First-principles data

## amorphous SiO₂ surface with OH at an areal density of 4.1 nm⁻², C atom (in a molecule with no bond to the surface; bonded to H and 2 C; one of 5 alike) of intact adsorbed benzaldehyde, adsorption density 0.69 nm⁻²
PBEsol ΔSCF on r2SCAN+rVV10 geometries results
remark: not checked against measurements; one small patch, and a learned potential made the glass; the surface is metastable, as it has a lower form; at best metastable, as a reacted form is lower
core-level C 1s binding-energy shift (relative to C bonded to H and 2 C in gaseous benzaldehyde, 1.39 and 1.39 Å from its heavy neighbours): -0.57 eV

## Mo(110)-(2×1) with 0.5 ML of O in threefold hollow sites, C atom (in C3H7Cl2Si; bonded to 2 H, C and Si) of reacted Si(nPr)Cl3 (split into C3H7Cl2Si (on O) and Cl (on Mo)), adsorption density 0.89 nm⁻²
r2SCAN ΔSCF on r2SCAN+rVV10 geometries results
remark: not checked against measurements; other products may be lower
core-level C 1s binding-energy shift (relative to C bonded to 2 H, C and Si in gaseous Si(nPr)Cl3, after adding the adsorbate-free surface's work function): -1.04 eV
initial-state part of the C 1s shift (relative to C bonded to 2 H, C and Si in gaseous Si(nPr)Cl3, after adding the adsorbate-free surface's work function): 0.47 eV
final-state (screening) part of the C 1s shift (relative to C bonded to 2 H, C and Si in gaseous Si(nPr)Cl3, after adding the adsorbate-free surface's work function): -1.51 eV

## Si (silicon), N_Si–Cᵢ center, charge +1, atom: C with 4 Si at 1.86 to 2.04 Å, part of the defect
r2SCAN ΔSCF results
remark: such values missed their lab check; one k-point can split like atoms by about 0.3 eV
C 1s core-level shift with respect to C_Si in the 0 charge state: 0.33 eV
initial-state term of ΔEB(C 1s) (reference: C on the Si site, defect charge 0): 0.27 eV
final-state contribution to the C 1s core-level shift relative to C on the Si site in charge state 0: 0.06 eV

## bare Ru(0001), C atom (bonded to H, C and S, and to Ru of the surface; one of 2 alike) of intact adsorbed thiophene, coverage 0.99 per nm²
r2SCAN ΔSCF on r2SCAN+rVV10 geometries results
remark: not checked against measurements; at best metastable, as a reacted form is lower
core-level C 1s binding-energy shift (relative to C bonded to H, C and S in gaseous thiophene, after adding the adsorbate-free surface's work function): -1.22 eV
initial-state part of the C 1s shift (relative to C bonded to H, C and S in gaseous thiophene, after adding the adsorbate-free surface's work function): 1.70 eV
final-state (screening) part of the C 1s shift (relative to C bonded to H, C and S in gaseous thiophene, after adding the adsorbate-free surface's work function): -2.92 eV

## Al₂O₃(0001) (α phase, clean surface), C atom (bonded to 2 C and F; one of 2 alike) of intact adsorbed hexafluorobutadiene, adsorption density 0.73 nm⁻²
HSE06 ΔSCF on r2SCAN+rVV10 geometries results
remark: not checked against measurements
core-level C 1s binding-energy shift (relative to C bonded to 2 C and F in gaseous C4F6): -1.99 eV

## clean monoclinic HfO₂(1̄11) surface, C atom (bonded to O and Mo, and to O of the surface) of intact adsorbed Mo(CO)6, adsorption density 0.76 nm⁻²
HSE06 ΔSCF on r2SCAN+rVV10 geometries results
remark: not checked against measurements; less sure, as electrons probably drifted into a level that the hole pulls down
core-level C 1s binding-energy shift (relative to C bonded to O and Mo in gaseous hexacarbonylmolybdenum): -1.39 eV

## (0001) surface of β-Si₃N₄ with NH₂ and NH coverages of 6.0 and 6.0 nm⁻², C atom (in CH5AlN; bonded to 3 H and Al) of the adsorbed product of the step N-AlMe2* + NH3 → N-AlMe(NH2)* + CH4 (earlier: AlMe3 monomer binds at N-H and loses Me as CH4), adsorption density 0.67 nm⁻²
r2SCAN ΔSCF on r2SCAN+rVV10 geometries results
remark: not checked against measurements; the product may have lower forms
ΔEB(C 1s) relative to gaseous Me3Al (reference C bound to 3 H and Al): -2.07 eV
initial-state C 1s binding-energy shift vs. C bound to 3 H and Al in gas-phase trimethylaluminum: -0.96 eV
final-state (screening) part of the C 1s shift (relative to C bonded to 3 H and Al in gaseous AlMe3): -1.11 eV

## 0.25 ML O(fcc)/Ir(111)-(2×2), C atom (bonded to O, and to Ir of the surface) of intact adsorbed CO, adsorption density 0.98 nm⁻²
r2SCAN ΔSCF on r2SCAN+rVV10 geometries results
remark: not checked against measurements
C 1s CLS vs. O-bonded C in gas-phase CO (WF of the adsorbate-free surface added): -4.55 eV
initial-state C 1s chemical shift referenced to O-bonded C in the free CO molecule, after adding the surface's pre-adsorption work function: 1.19 eV
C 1s final-state shift (screening part only) vs. O-bonded C in CO(g), after adding the adsorbate-free surface work function: -5.74 eV